{"compound": "ordered GaTe0.5Se0.5", "space_group": "P3m1, no. 156", "system": "nanosheet, layer count 1", "method": "r2SCAN+D3(BJ)", "remark": "doubtful", "E_vac − E_CBM [eV]": 4.02}
{"compound": "Cs2O", "space_group": "R-3m", "method": "r2SCAN", "calculated largest eigenvalue gap in the neighborhood of the Fermi level [eV]": 0.777, "calculated energy of the lowest unoccupied state relative to the highest occupied state [eV]": 0.777, "measured": "band gap 2.0 eV"}
{"compound": "Cu", "space_group": "Fm-3m", "system": "(001) surface, 14.3 Å film", "method": "PBEsol", "near-Fermi-level density of states (DOS, window half-width ≈ 0.2 eV) [states/eV per atom]": 0.283}
{"compound": "zinc-blende indium phosphide", "method": "PBEsol+D3", "isotropic aggregate VP [km/s]": 4.804, "vt (polycrystal) [km/s]": 2.549, "Debye temperature (elastic) [K]": 290.7, "measured": "longitudinal speed of sound 5.13 km/s, transverse speed of sound 3.1 km/s, Debye temperature 321 K (zincblende, 0 K)"}
{"compound": "WC-type NbN", "space_group": "P-6m2", "system": "P substituting for N, 1 in 18", "method": "PET-MAD-S 1.6 (machine-learned potential)", "energy of substitution [eV]": 2.87}
{"compound": "Al2GaSb3", "space_group": "P3m1, no. 156", "system": "silicon-on-antimony substitution (next to 1 Al and 3 Ga), site fraction 1/12", "method": "PET-OMat-S (machine-learned potential)", "energy of substitution [eV]": 0.68}
{"compound": "YAl3O6", "space_group": "R3", "system": "neutral Al vacancy (site 2 of 3), 40-atom cell", "method": "revPBE", "cell spin magnetic moment [μ_B]": 3, "largest on-site spin moment [μ_B]": 0.387}
{"compound": "TiNbRu4Al2", "space_group": "R-3m", "method": "r2SCAN+SOC", "remark": "doubtful", "near-Fermi-level density of states (DOS, window half-width ≈ 0.4 eV) [states/eV per atom]": 0.443}
{"compound": "bcc vanadium", "method": "r2SCAN", "near-Fermi-level density of states (DOS, window half-width ≈ 0.4 eV) [states/eV per atom]": 1.560, "orientationally averaged unscreened plasma frequency [eV]": 8.184, "direction-averaged resistivity scaling figure of merit (ρ0λ) [10⁻¹⁶ Ω m²]": 3.543, "measured": "plasma energy 5.2 eV"}
{"compound": "MoTiS4", "space_group": "P-6m2, no. 187", "method": "PBE", "remark": "doubtful", "near-Fermi-level density of states (DOS, window half-width ≈ 0.4 eV) [states/eV per atom]": 0.211}
{"compound": "(100) ordered W0.5Mo0.5Si2 surface", "space_group": "C2/m, no. 12", "system": "7.8 Å thick", "method": "revPBE", "near-Fermi-level density of states (DOS, window half-width ≈ 0.2 eV) [states/eV per atom]": 0.492}
{"compound": "C49 HfSi2", "space_group": "Cmcm", "method": "LAK", "near-Fermi-level density of states (DOS, window half-width ≈ 0.4 eV) [states/eV per atom]": 0.220}
{"compound": "(11-20) ordered Mg0.5Zn0.5O surface", "space_group": "R3m, no. 160", "system": "4.9 Å thick", "method": "r2SCAN", "surface formation energy [J/m2]": 1.38}
{"compound": "tungsten trioxide", "space_group": "P4/nmm, no. 129", "system": "fluorine-on-oxygen substitution (next to 1 W), doped at 1 in 24, biaxially strained by -0.8% in the (001) plane", "method": "LDA", "a [angstrom]": 5.263, "c-axis lattice parameter [angstrom]": 3.888, "mean shortest interatomic distance from the doping site [angstrom]": 1.970, "volumetric strain based on volume per atom [%]": -0.347}
{"compound": "CoReB", "system": "(100) surface slab, ~8 Å thick, outermost Co replaced by Au", "method": "LDA", "near-Fermi-level density of states (DOS, window half-width ≈ 0.2 eV) [states/eV per atom]": 0.672}
{"compound": "(110) NiMoSi surface", "space_group": "F-43m, no. 216", "system": "3.9 Å thick", "method": "BLYP", "remark": "doubtful: it includes the strain energy of another functional's geometry", "surface formation energy [J/m2]": 1.24}